Computed values

Formula & Space group & Theory & Result \\
\hline
Ni7Ti6Zn16 & #225 & r2SCAN & Vzz at the Ti nucleus 3.27 ×10²¹ V/m²; ηQ(Ti) 0.00; magnitude of the Ti quadrupole coupling constant 19.5 MHz; maximum titanium nuclear quadrupole resonance (NQR) frequency 4.19 MHz \\
BaCuPuS3 & #63 & r2SCAN & electron effective mass mn* (density of states) 4.3 m_e; CB effective density of states at 300 K 2.3e+20 cm⁻³; CB1–CB2 separation within the CBM spin channel 0.00 eV; energy of the opposite-spin conduction band minimum above the CBM 0.37 eV; effective hole mass 0.96 m_e; valence band DOS mass 0.88 m_e \\
Mg14NiMnO16 & P4/mmm & r²SCAN+U shifted to the HSE06 gap & lowest photon energy with direct absorption coefficient α_dir ≥ 1 μm⁻¹ 4.27 eV; calculated absorption edge offset above Eg 0.33 eV; lowest photon energy with direct absorption coefficient α_dir ≥ 10 μm⁻¹ 5.70 eV; direct absorption coefficient at 589 nm 0.00 per μm; ideal solar cell efficiency for a 0.5 μm thick absorber with direct absorption only 0.0 % \\
Pt4Rh3 & #71 & r2SCAN & bare Drude plasma energy 7.41 eV; minimum Drude plasma frequency over polarization directions 7.19 eV; −ε1/ε2 at 633 nm 1.1; solar-weighted absorptance of an optically thick sample 19 %; visible light transmittance of a 10 nm film 14 %; hyperbolic bandwidth 0.00 eV \\
AlMn3Ru4 & #47 & r2SCAN & occupation n_3d per Mn atom 5.5; DOS-weighted average of E − EF over occupied Mn 3d states -2.88 eV; occupation n_4d per Ru atom 7.5; DOS-weighted average of E − EF over occupied Ru 4d states -2.59 eV; occupation n_3p per Al atom 2.2; DOS-weighted average of E − EF over occupied Al 3p states -3.59 eV \\
BFe2Nb & #63 & r2SCAN & calculated band gap 0.00 eV \\
CoFeZr2 & #123 & r2SCAN & electronic density of states at the Fermi level N(EF) 0.52 per eV per atom \\
Ca3Pt2Sn7 & #65 & r2SCAN & DOS at EF with SOC 0.42 per eV per atom \\